Relaxed structures from a DFT study of C on Si's site near the interface of nitrided SiO2 on the polar faces of 4H-SiC

They can include metastable forms and reference structures, such as a clean host or a free molecule. Learned potentials proposed many of the starting structures, and made any amorphous part.

A periodic cell (C84H3N13O62Si121, charge +1, net moment 1 μB), relaxed in r2SCAN:
283
Lattice="11.0972 0 0 -0.4268 11.089 0 -0.4669 -0.38 26.8402" pbc="T T T"
C 8.038 0.697 0.547
C 2.094 2.134 0.699
C 6.35 6.517 0.741
C 3.231 7.327 0.689
C 10.139 2.987 0.805
N 0.005 0.159 0.888
N 5.036 1.377 0.921
C 1.219 5.092 0.866
C -0.022 8.025 0.878
N 5.489 9.558 0.869
N 2.479 10.27 0.95
N 7.107 3.595 0.984
N 4.216 4.312 0.971
N 9.251 5.775 1.043
N 8.614 8.691 1.038
Si 1.665 0.411 1.347
Si 9.759 1.201 1.301
Si 5.03 7.86 1.265
Si 7.192 10.012 1.301
Si 6.704 1.888 1.355
Si 3.799 2.614 1.354
Si 0.784 3.348 1.426
Si 5.86 4.774 1.443
Si 2.954 5.534 1.426
Si 8.062 6.993 1.434
Si 1.954 8.602 1.373
Si 4.19 10.755 1.354
Si 8.779 4.106 1.457
Si -0.178 6.193 1.522
C 9.923 8.775 1.579
C 10.114 9.173 3.041
C 1.59 0.363 3.24
C 9.712 1.102 3.208
C 6.729 1.833 3.244
C 5.002 7.754 3.187
C 2.009 8.48 3.24
C 7.147 10 3.193
C 4.167 10.714 3.24
C 3.733 2.578 3.251
C 0.763 3.317 3.29
C 8.841 4.056 3.319
C 5.866 4.807 3.307
C 2.893 5.551 3.292
C -0.111 6.248 3.348
C 7.977 7.01 3.295
Si 0.733 9.709 3.822
Si 8.848 10.453 3.81
Si 6.292 0.122 3.884
Si 3.315 0.853 3.887
Si 0.32 1.588 3.883
Si 8.418 2.322 3.901
Si 5.441 3.067 3.905
Si 2.472 3.811 3.915
Si 10.558 4.519 3.948
Si 7.558 5.285 3.947
Si 4.594 6.044 3.909
Si 1.607 6.764 3.921
Si 9.678 7.46 3.926
Si 6.701 8.264 3.867
Si 3.73 8.99 3.866
C 0.719 9.712 5.73
C 8.86 10.447 5.719
C 6.291 0.113 5.777
C 3.303 0.85 5.777
C 0.315 1.588 5.769
C 8.426 2.321 5.786
C 5.446 3.069 5.789
C 2.461 3.814 5.794
C 10.56 4.542 5.814
C 7.568 5.296 5.816
C 4.592 6.042 5.792
C 1.599 6.768 5.8
C 9.697 7.518 5.79
C 6.703 8.258 5.767
C 3.721 8.984 5.768
Si 1.591 0.347 6.386
Si 9.707 1.082 6.388
Si 6.719 1.835 6.422
Si 3.74 2.579 6.414
Si 0.752 3.312 6.416
Si 8.845 4.056 6.42
Si 5.859 4.8 6.432
Si 2.889 5.541 6.421
Si -0.112 6.278 6.418
Si 7.981 7.025 6.426
Si 5.001 7.762 6.422
Si 2.014 8.494 6.412
Si 10.129 9.238 6.409
Si 7.144 9.973 6.399
Si 4.154 10.707 6.414
C 1.595 0.341 8.266
C 9.702 1.079 8.264
C 6.717 1.841 8.305
C 3.743 2.582 8.287
C 0.748 3.314 8.289
C 8.838 4.066 8.284
C 5.856 4.801 8.313
C 2.887 5.543 8.294
C -0.124 6.289 8.287
C 7.992 7.025 8.31
C 5.002 7.759 8.307
C 2.013 8.495 8.309
C 10.13 9.24 8.296
C 7.142 9.975 8.29
C 4.151 10.708 8.305
Si -0.104 -0.127 8.934
Si 7.998 0.608 8.935
Si 5.008 1.346 8.943
Si 2.045 2.056 8.889
Si 10.105 2.814 8.87
Si 7.14 3.572 8.943
Si 1.174 5.075 8.896
Si 9.277 5.784 8.939
Si 6.281 6.527 8.949
Si 8.423 8.753 8.942
Si 5.433 9.477 8.946
Si 4.153 4.307 8.954
Si 3.296 7.262 8.957
Si 0.302 8.003 8.954
Si 2.441 10.216 8.954
C 2.054 2.049 10.748
C 10.096 2.817 10.716
C -0.098 -0.115 10.837
C 7.999 0.616 10.829
C 5.002 1.349 10.834
C 7.147 3.58 10.832
C 1.173 5.089 10.753
C 9.281 5.784 10.836
C 6.284 6.529 10.84
C 8.425 8.763 10.833
C 5.425 9.469 10.843
C 4.155 4.311 10.859
C 3.288 7.255 10.861
C 0.289 8.001 10.859
C 2.433 10.211 10.864
Si 0.742 3.316 11.159
Si 9.72 1.125 11.442
Si 6.709 1.855 11.447
Si 8.875 4.047 11.444
Si 7.999 7.032 11.445
Si 1.6 0.377 11.508
Si 3.713 2.583 11.469
Si 5.875 4.806 11.485
Si 2.853 5.525 11.497
Si -0.112 6.26 11.498
Si 4.995 7.737 11.497
Si 1.993 8.479 11.495
Si 10.128 9.264 11.483
Si 7.13 9.983 11.461
Si 4.15 10.709 11.468
C 0.743 3.313 12.883
C 9.735 1.156 13.338
C 6.692 1.87 13.313
C 8.007 7.045 13.308
C 7.119 9.995 13.347
C 3.698 2.597 13.375
C 8.91 4.037 13.36
C 5.914 4.82 13.396
C 2.832 5.49 13.434
C 4.977 7.711 13.415
C 1.975 8.469 13.379
C 10.121 9.299 13.392
C 4.145 10.697 13.358
C 1.601 0.402 13.497
C -0.12 6.239 13.451
Si 0.367 1.824 13.908
Si 8.415 2.346 13.929
Si 2.222 3.722 13.899
Si -0.366 4.368 13.911
Si 7.672 5.318 13.935
Si 3.691 8.969 13.938
Si 6.263 0.147 13.956
Si 3.344 0.874 14.015
Si 5.432 3.117 13.996
Si 9.684 7.571 13.97
Si 6.707 8.25 13.979
Si 8.812 10.541 13.955
Si 4.561 5.953 14.057
Si 1.573 6.716 14.101
Si 0.727 9.73 14.08
C 0.742 3.287 15.205
O 7.963 5.443 15.549
H 6.715 8.243 15.459
O 3.649 0.96 15.639
O 8.4 2.187 15.567
O 3.495 8.925 15.562
O 8.561 10.732 15.589
N 6.31 0.405 15.7
O 4.563 5.683 15.697
N 9.512 7.77 15.682
N 5.385 3.102 15.756
N 0.747 9.419 15.828
N 1.633 6.781 15.883
Si 7.933 0.753 16.201
Si 5.066 1.462 16.302
H 0.726 3.262 16.294
Si 2.142 8.424 16.307
Si 8.988 6.317 16.451
Si 5.017 4.499 16.735
O 10.358 5.443 16.734
Si -0.617 8.777 16.711
Si 0.612 6.254 17.212
O 6.117 5.182 17.726
O 0.034 7.691 17.741
O 7.926 0.889 17.779
O 3.909 3.939 17.82
O 8.211 6.779 17.762
O 2.604 8.4 17.834
O 9.767 9.7 17.834
O 4.909 1.525 17.918
Si 6.853 6.375 18.528
Si 3.985 2.6 18.742
O 1.141 5.673 18.661
O 5.932 7.703 18.679
O 0.25 0.682 18.839
O 2.5 2.002 18.935
Si 9.995 10.486 19.223
Si 7.609 0.402 19.277
O 2.044 10.432 19.326
O 6.003 10.372 19.31
Si 2.457 8.87 19.358
Si 1.709 0.757 19.546
Si 5.516 8.868 19.729
O 8.979 -0.251 19.793
O 7.393 5.866 19.96
O 3.931 8.813 20.01
O 7.397 1.746 20.147
O 10.092 6.272 20.099
Si 0.636 6.426 20.054
O 1.418 7.868 20.112
O 4.6 2.821 20.212
O -0.387 9.834 20.568
Si 8.774 5.554 20.743
O 8.899 3.925 20.834
O 6.226 8.491 21.128
O 1.443 0.879 21.156
Si 7.895 2.747 21.329
O 1.058 5.749 21.478
Si 5.098 2.67 21.736
Si 0.209 10.71 21.819
O 6.524 3.43 21.889
O 5.403 1.137 22.188
O 8.574 6.131 22.239
O 7.576 10.49 22.16
O 8.63 1.897 22.506
Si 6.599 9.255 22.482
O 10.525 0.116 22.749
O 3.945 3.22 22.719
O 1.245 9.947 22.813
Si 8.969 0.385 22.984
Si 1.244 5.88 23.069
O 5.298 9.844 23.24
O 2.38 6.97 23.448
O 7.348 8.212 23.421
Si 5.271 0.271 23.544
Si 7.691 6.647 23.466
O 1.767 4.448 23.588
O 6.324 5.789 23.634
O 3.715 0.256 23.907
O -0.063 6.309 23.934
Si 3.146 3.737 24.011
Si 2.017 10.402 24.167
O 8.652 0.055 24.561
O 6.15 0.877 24.793
O 4.151 4.749 24.779
Si 5.268 5.906 24.838
O 8.544 6.544 24.817
O 4.567 7.373 24.833
Si 2.965 7.575 24.817
O 2.652 2.581 25.03
O 2.535 9.105 24.959
O 1.486 0.183 25.137
O -0.045 2.24 25.228
Si 10.031 6.141 25.191
O 8.27 2.4 25.368
Si 7.62 0.884 25.502
O 9.958 4.541 25.505
Si 1.437 1.715 25.664
Si 9.727 2.97 25.829
O 2.414 6.754 26.124
O 6.133 5.826 26.204
O -0.629 7.284 26.335
H 0.779 4.719 26.615

A periodic cell (C84H3N13O62Si121, charge +2), relaxed in r2SCAN:
283
Lattice="11.0972 0 0 -0.4268 11.089 0 -0.4669 -0.38 26.8402" pbc="T T T"
C 7.937 0.741 0.544
C 0.542 7.605 0.461
C 3.314 7.252 0.647
C 1.979 1.992 0.715
C 6.401 6.575 0.745
C 10.116 2.914 0.785
C 1.24 4.981 0.85
N 4.986 1.388 0.914
N 5.427 9.587 0.86
N 2.44 10.249 0.934
N 7.084 3.628 0.959
N 4.2 4.279 0.968
N 9.258 5.831 0.994
N 8.603 8.972 1.105
N 10.357 10.771 1.104
Si 9.634 1.144 1.333
Si 6.648 1.932 1.349
Si 5.057 7.875 1.281
Si 2.063 8.569 1.31
Si 7.097 10.098 1.282
Si 1.549 0.271 1.424
Si 3.738 2.579 1.365
Si 0.752 3.273 1.431
Si 8.754 4.128 1.424
Si 5.849 4.801 1.439
Si 2.959 5.487 1.425
Si 4.144 10.782 1.357
Si -0.156 6.13 1.459
Si 8.117 7.118 1.469
C 9.754 9.608 1.694
C 10.111 9.257 3.09
C 9.654 1.156 3.223
C 6.689 1.875 3.236
C 4.984 7.786 3.186
C 1.974 8.498 3.19
C 7.105 10.053 3.193
C 4.124 10.745 3.237
C 1.563 0.388 3.269
C 3.694 2.6 3.252
C 0.729 3.336 3.288
C 8.818 4.104 3.285
C 5.845 4.844 3.296
C 2.874 5.569 3.28
C -0.121 6.302 3.285
C 7.969 7.068 3.298
Si 6.245 0.167 3.893
Si 3.279 0.885 3.903
Si 0.28 1.62 3.905
Si 8.377 2.381 3.905
Si 5.406 3.107 3.905
Si 2.439 3.835 3.918
Si 10.532 4.564 3.926
Si 7.54 5.333 3.933
Si 4.572 6.073 3.909
Si 1.59 6.789 3.901
Si 9.673 7.538 3.891
Si 6.679 8.312 3.875
Si 3.702 9.019 3.862
Si 0.722 9.756 3.86
Si 8.768 10.553 3.885
C 0.705 9.74 5.745
C 6.26 0.152 5.779
C 3.277 0.883 5.783
C 0.285 1.618 5.777
C 8.396 2.366 5.783
C 5.417 3.106 5.784
C 2.434 3.844 5.79
C 10.536 4.584 5.792
C 7.546 5.336 5.8
C 4.568 6.074 5.785
C 1.577 6.8 5.78
C 9.684 7.558 5.764
C 6.68 8.295 5.766
C 3.695 9.014 5.759
C 8.826 10.488 5.755
Si 1.568 0.38 6.4
Si 9.678 1.131 6.407
Si 6.69 1.875 6.428
Si 3.714 2.612 6.42
Si 0.725 3.349 6.415
Si 8.821 4.099 6.418
Si 5.838 4.835 6.43
Si 2.865 5.572 6.418
Si -0.135 6.317 6.409
Si 7.968 7.062 6.419
Si 4.978 7.793 6.423
Si 1.994 8.519 6.42
Si 10.11 9.266 6.418
Si 7.105 10.008 6.418
Si 4.125 10.739 6.421
C 1.572 0.372 8.27
C 9.677 1.114 8.271
C 6.694 1.874 8.305
C 3.721 2.614 8.287
C 0.724 3.348 8.283
C 8.817 4.1 8.278
C 5.837 4.832 8.307
C 2.867 5.573 8.287
C -0.144 6.321 8.276
C 7.974 7.057 8.301
C 4.981 7.789 8.303
C 1.994 8.523 8.308
C 10.109 9.271 8.297
C 7.117 10.006 8.297
C 4.128 10.737 8.306
Si -0.127 -0.095 8.941
Si 7.974 0.641 8.943
Si 4.985 1.377 8.947
Si 2.023 2.089 8.892
Si 10.083 2.85 8.875
Si 7.12 3.604 8.945
Si 1.153 5.106 8.894
Si 9.259 5.816 8.938
Si 6.262 6.558 8.948
Si 8.402 8.783 8.945
Si 4.133 4.338 8.955
Si 3.277 7.29 8.96
Si 0.282 8.032 8.955
Si 5.408 9.505 8.953
Si 2.419 10.245 8.959
C 2.035 2.077 10.746
C 10.077 2.845 10.717
C 1.156 5.117 10.749
C -0.118 -0.088 10.838
C 7.979 0.643 10.832
C 4.984 1.377 10.834
C 7.129 3.608 10.832
C 9.264 5.811 10.833
C 6.267 6.555 10.837
C 8.406 8.789 10.831
C 5.405 9.494 10.845
C 4.138 4.338 10.856
C 3.27 7.281 10.86
C 0.271 8.028 10.856
C 2.415 10.24 10.862
Si 0.724 3.345 11.16
Si 9.7 1.153 11.447
Si 8.857 4.074 11.449
Si 7.981 7.057 11.445
Si 1.581 0.404 11.511
Si 6.691 1.883 11.453
Si 3.695 2.61 11.472
Si 5.856 4.832 11.489
Si 2.837 5.551 11.498
Si -0.129 6.286 11.497
Si 4.977 7.761 11.502
Si 1.976 8.507 11.493
Si 10.11 9.29 11.484
Si 7.111 10.009 11.464
Si 4.132 10.737 11.47
C 0.728 3.338 12.882
C 9.719 1.179 13.341
C 6.677 1.893 13.318
C 7.991 7.066 13.305
C 7.104 10.017 13.346
C 3.682 2.62 13.377
C 8.895 4.058 13.364
C 5.897 4.84 13.399
C 2.82 5.513 13.432
C -0.133 6.263 13.446
C 4.961 7.731 13.42
C 1.961 8.498 13.372
C 10.105 9.32 13.388
C 4.131 10.723 13.355
C 1.585 0.425 13.495
Si 0.353 1.848 13.908
Si 8.4 2.366 13.94
Si 2.207 3.745 13.9
Si -0.379 4.392 13.912
Si 7.655 5.339 13.933
Si 3.678 8.995 13.935
Si 6.249 0.168 13.958
Si 3.328 0.897 14.017
Si 5.416 3.135 14.003
Si 9.669 7.592 13.965
Si 6.692 8.272 13.981
Si 8.798 10.561 13.954
Si 4.546 5.971 14.07
Si 1.565 6.747 14.085
Si 0.709 9.754 14.078
C 0.732 3.306 15.203
O 7.946 5.46 15.547
H 6.703 8.265 15.462
O 3.633 0.975 15.641
O 8.384 2.194 15.579
O 3.482 8.965 15.557
O 8.552 10.741 15.589
N 6.298 0.414 15.702
O 4.554 5.685 15.711
N 9.497 7.781 15.676
N 5.37 3.108 15.763
N 0.725 9.441 15.825
N 1.643 6.818 15.859
Si 7.921 0.755 16.209
Si 5.053 1.468 16.308
H 0.717 3.278 16.292
Si 2.13 8.463 16.301
Si 8.996 6.316 16.434
Si 5.015 4.499 16.75
O 10.376 5.445 16.674
Si -0.628 8.778 16.708
Si 0.622 6.262 17.16
O 6.138 5.161 17.73
O 0.033 7.681 17.727
O 7.922 0.854 17.791
O 8.265 6.737 17.782
O 2.582 8.47 17.83
O 9.745 9.681 17.842
O 4.905 1.516 17.927
O 3.921 3.933 17.854
Si 6.908 6.324 18.541
O 1.188 5.647 18.574
O 6.008 7.661 18.707
O 0.33 0.61 18.835
Si 4.01 2.595 18.777
O 2.537 1.991 19.045
Si 10.029 10.454 19.227
Si 7.648 0.377 19.298
Si 2.497 8.85 19.381
O 6.065 10.322 19.37
O 2.126 10.42 19.475
Si 1.746 0.728 19.619
O 9.04 -0.22 19.826
Si 5.569 8.812 19.755
O 7.472 5.784 19.957
Si 0.734 6.35 19.996
O 3.98 8.734 19.999
O 10.198 6.184 20.145
O 1.466 7.812 20.103
O 7.436 1.73 20.163
O 4.668 2.828 20.235
O -0.371 9.764 20.564
Si 8.848 5.507 20.76
O 8.966 3.884 20.925
O 1.382 0.843 21.216
O 6.239 8.404 21.171
O 1.296 5.583 21.33
Si 7.96 2.687 21.367
Si 5.171 2.581 21.74
Si 0.203 10.619 21.835
O 6.588 3.338 21.962
O 5.446 1.019 22.122
O 8.627 6.163 22.228
O 7.57 10.412 22.187
O 8.707 1.805 22.517
Si 6.59 9.182 22.518
O 10.525 -0.063 22.82
O 4.046 3.048 22.798
O 1.269 9.847 22.799
Si 1.401 5.721 22.918
Si 8.981 0.288 23.011
O 5.288 9.772 23.272
O 2.392 6.899 23.41
Si 5.266 0.21 23.506
Si 7.776 6.63 23.488
O 7.325 8.16 23.5
O 1.921 4.346 23.553
O -0.02 6.037 23.648
O 6.501 5.659 23.713
O 3.707 0.209 23.863
Si 3.253 3.61 24.065
Si 2.043 10.317 24.14
O 8.618 0.002 24.595
O 4.641 7.273 24.664
Si 3.05 7.501 24.742
O 6.114 0.858 24.761
O 4.278 4.627 24.816
Si 5.359 5.825 24.829
O 8.753 6.605 24.795
Si 10.171 5.933 24.944
O 2.599 9.022 24.931
O 1.511 0.079 25.132
O 2.655 2.513 25.112
O -0.057 2.111 25.199
O 8.244 2.368 25.341
O 9.989 4.423 25.444
Si 7.569 0.865 25.482
Si 1.427 1.603 25.666
Si 9.726 2.851 25.797
O -0.092 7.09 26.036
O 2.597 6.66 26.089
O 6.193 5.898 26.217
H 0.811 4.608 26.599

A periodic cell (C84H3N13O62Si121, charge -2), relaxed in r2SCAN:
283
Lattice="11.0972 0 0 -0.4268 11.089 0 -0.4669 -0.38 26.8402" pbc="T T T"
C 8.027 0.724 0.554
C 2.115 2.136 0.721
C 3.249 7.334 0.71
N 0.017 0.197 0.792
C 10.137 2.988 0.821
C 6.39 6.529 0.798
N 5.039 1.389 0.934
C 1.225 5.074 0.888
C 0.053 7.974 0.866
N 5.463 9.569 0.872
N 2.478 10.29 0.945
N 7.108 3.606 0.994
N 4.229 4.321 0.985
N 9.258 5.76 1.029
N 8.455 8.749 0.974
Si 1.576 0.397 1.325
Si 9.838 1.143 1.272
Si 5.052 7.865 1.277
Si 1.919 8.619 1.333
Si 7.208 10.005 1.257
Si 6.715 1.898 1.357
Si 3.801 2.622 1.36
Si 0.786 3.341 1.425
Si 5.877 4.8 1.45
Si 2.951 5.537 1.427
Si 4.168 10.759 1.356
Si 8.792 4.122 1.452
Si -0.18 6.232 1.522
Si 8.191 7.1 1.493
C 9.811 8.486 1.687
C 10.085 9.162 3.12
C 1.601 0.372 3.249
C 9.697 1.12 3.213
C 4.994 7.768 3.206
C 1.991 8.492 3.233
C 7.143 10.015 3.194
C 6.724 1.843 3.257
C 3.733 2.587 3.268
C 0.76 3.318 3.303
C 8.834 4.064 3.331
C 5.863 4.811 3.325
C 2.891 5.56 3.304
C 4.161 10.725 3.254
C -0.113 6.245 3.365
C 7.951 7.01 3.354
Si 3.707 8.999 3.848
Si 0.687 9.724 3.793
Si 8.866 10.458 3.784
Si 6.295 0.124 3.869
Si 3.296 0.855 3.877
Si 0.311 1.578 3.863
Si 8.427 2.323 3.887
Si 5.439 3.074 3.9
Si 2.464 3.818 3.906
Si 10.554 4.53 3.936
Si 7.556 5.302 3.945
Si 4.593 6.055 3.902
Si 1.589 6.777 3.904
Si 9.674 7.502 3.869
Si 6.705 8.277 3.859
C 0.711 9.715 5.738
C 8.852 10.451 5.733
C 6.285 0.12 5.786
C 3.299 0.856 5.789
C 0.309 1.591 5.777
C 8.42 2.325 5.796
C 5.44 3.075 5.801
C 2.455 3.819 5.804
C 10.554 4.541 5.824
C 7.56 5.294 5.832
C 4.587 6.048 5.803
C 1.593 6.774 5.806
C 9.691 7.504 5.804
C 6.697 8.268 5.784
C 3.712 8.991 5.774
Si 1.581 0.345 6.368
Si 9.701 1.081 6.372
Si 6.716 1.84 6.409
Si 3.733 2.581 6.402
Si 0.743 3.312 6.402
Si 8.839 4.057 6.409
Si 5.856 4.805 6.421
Si 2.881 5.549 6.407
Si -0.128 6.285 6.402
Si 7.987 7.029 6.409
Si 4.998 7.773 6.409
Si 2.002 8.502 6.393
Si 10.118 9.226 6.386
Si 7.143 9.981 6.386
Si 4.148 10.713 6.398
C 1.59 0.344 8.272
C 9.697 1.084 8.273
C 6.712 1.845 8.314
C 3.737 2.587 8.296
C 0.744 3.317 8.299
C 8.833 4.069 8.293
C 5.85 4.805 8.322
C 2.882 5.546 8.301
C -0.126 6.289 8.296
C 7.983 7.028 8.321
C 4.995 7.763 8.316
C 2.007 8.498 8.315
C 10.124 9.242 8.305
C 7.136 9.98 8.302
C 4.146 10.711 8.312
Si -0.111 -0.126 8.921
Si 7.994 0.612 8.926
Si 5.002 1.35 8.932
Si 2.039 2.058 8.879
Si 10.1 2.817 8.862
Si 7.135 3.576 8.933
Si 4.147 4.311 8.944
Si 1.168 5.078 8.888
Si 9.272 5.789 8.928
Si 6.276 6.532 8.94
Si 3.289 7.267 8.946
Si 0.295 8.006 8.941
Si 8.418 8.756 8.931
Si 5.428 9.482 8.936
Si 2.434 10.219 8.941
C 10.092 2.82 10.722
C -0.103 -0.112 10.842
C 7.994 0.62 10.836
C 4.997 1.352 10.84
C 2.049 2.052 10.753
C 7.141 3.584 10.838
C 1.17 5.091 10.76
C 9.276 5.788 10.842
C 6.278 6.532 10.847
C 8.419 8.766 10.839
C 4.149 4.315 10.865
C 3.282 7.258 10.867
C 0.284 8.004 10.865
C 5.419 9.472 10.85
C 2.428 10.214 10.869
Si 0.737 3.319 11.152
Si 9.715 1.129 11.433
Si 6.704 1.859 11.44
Si 8.87 4.051 11.435
Si 7.994 7.035 11.437
Si 1.595 0.379 11.497
Si 3.708 2.585 11.461
Si 5.869 4.81 11.478
Si 2.848 5.529 11.489
Si -0.116 6.264 11.487
Si 4.99 7.74 11.489
Si 1.988 8.482 11.488
Si 10.123 9.267 11.474
Si 7.125 9.986 11.453
Si 4.144 10.712 11.461
C 0.74 3.316 12.882
C 9.73 1.159 13.341
C 6.688 1.873 13.316
C 8.003 7.048 13.311
C 7.114 9.998 13.35
C 3.693 2.6 13.38
C 8.905 4.04 13.363
C 5.909 4.823 13.402
C 2.828 5.493 13.44
C 4.972 7.714 13.421
C 1.971 8.473 13.384
C 10.117 9.302 13.395
C 4.14 10.7 13.362
C 1.597 0.405 13.502
C -0.125 6.242 13.456
Si 0.362 1.826 13.905
Si 8.411 2.349 13.925
Si 2.217 3.725 13.896
Si -0.371 4.371 13.904
Si 7.669 5.321 13.932
Si 3.687 8.972 13.937
Si 8.808 10.544 13.95
Si 6.258 0.15 13.95
Si 3.338 0.877 14.013
Si 5.427 3.119 13.992
Si 9.681 7.574 13.964
Si 6.702 8.253 13.975
Si 4.556 5.956 14.056
Si 1.569 6.72 14.097
Si 0.722 9.735 14.075
C 0.736 3.29 15.205
H 6.714 8.246 15.458
O 3.643 0.963 15.643
O 8.394 2.188 15.568
O 7.963 5.445 15.552
O 3.493 8.928 15.565
O 8.556 10.733 15.59
N 6.303 0.405 15.7
O 4.557 5.683 15.703
N 9.514 7.773 15.681
N 5.382 3.103 15.76
N 0.743 9.425 15.83
N 1.629 6.786 15.888
Si 7.926 0.753 16.195
Si 5.062 1.464 16.301
H 0.72 3.267 16.294
Si 2.137 8.43 16.305
Si 8.987 6.323 16.447
Si 5.016 4.498 16.734
O 10.354 5.449 16.747
Si -0.618 8.78 16.708
Si 0.61 6.262 17.217
O 6.12 5.184 17.721
O 0.03 7.697 17.744
O 7.918 0.886 17.773
O 3.917 3.94 17.831
O 8.207 6.793 17.755
O 2.594 8.418 17.835
O 9.767 9.702 17.833
O 4.909 1.525 17.919
Si 6.858 6.374 18.528
O 1.147 5.678 18.659
O 5.932 7.698 18.684
O 0.265 0.677 18.818
Si 3.994 2.598 18.755
O 2.505 2.003 18.935
Si 10.005 10.49 19.222
Si 7.611 0.404 19.276
O 2.06 10.441 19.343
O 6.011 10.365 19.305
Si 2.456 8.874 19.365
Si 1.711 0.761 19.554
Si 5.524 8.864 19.741
O 8.989 -0.237 19.777
O 7.408 5.851 19.945
O 3.935 8.807 20.002
O 7.397 1.755 20.126
O 10.101 6.26 20.1
Si 0.646 6.415 20.069
O 1.417 7.868 20.107
O 4.604 2.814 20.221
O -0.376 9.847 20.563
O 8.908 3.913 20.819
Si 8.781 5.544 20.754
O 6.231 8.488 21.13
O 1.423 0.898 21.151
Si 7.899 2.739 21.329
O 1.089 5.734 21.47
Si 5.108 2.665 21.756
Si 0.21 10.719 21.836
O 6.532 3.44 21.868
O 7.607 10.465 22.131
O 5.447 1.134 22.177
O 8.562 6.123 22.23
O 8.63 1.875 22.482
Si 6.621 9.246 22.495
O 10.518 0.113 22.748
O 3.959 3.202 22.732
O 1.266 9.955 22.79
Si 8.959 0.37 23.005
Si 1.253 5.864 23.082
O 5.327 9.853 23.234
O 2.368 6.974 23.446
O 7.365 8.189 23.409
Si 7.703 6.622 23.494
Si 5.3 0.281 23.556
O 1.802 4.435 23.567
O 6.343 5.761 23.649
O 3.733 0.26 23.848
O -0.085 6.265 23.883
Si 3.162 3.719 24.045
Si 2.039 10.412 24.163
O 8.607 0.025 24.548
O 6.163 0.899 24.786
O 4.18 4.734 24.779
O 8.573 6.528 24.814
O 4.586 7.362 24.752
Si 2.987 7.569 24.817
Si 5.293 5.901 24.872
O 2.581 9.11 24.918
O 2.657 2.561 25.036
O 1.508 0.197 25.095
O -0.026 2.241 25.223
Si 10.061 6.122 25.211
O 8.306 2.378 25.343
O 9.974 4.517 25.468
Si 7.631 0.881 25.551
Si 1.433 1.701 25.712
Si 9.748 2.956 25.864
O 2.468 6.749 26.118
O 6.145 5.866 26.225
O -0.558 7.277 26.274
H 0.784 4.705 26.636
